Calculated properties

Task: estimate the ωB97M-V/SMD//B3LYP-D4 with no outer waters result for aqueous [Co(C2H6O7P2)(H2O)4] (octahedral, quartet, ligand bound by 2 phosphoryl O, protonated at alcohol O and phosphoryl O ×2; ligand, in any protonation state: 1-hydroxyethane-1,1-diphosphonate).
Answer: lowest Wiberg bond order from Co to the ligand's phosphoryl O 0.17, highest Wiberg bond order from Co to the ligand's phosphoryl O 0.18, smallest WBI between Co and a coordinated water molecule 0.15 and maximum cobalt–water bond order (Wiberg) 0.16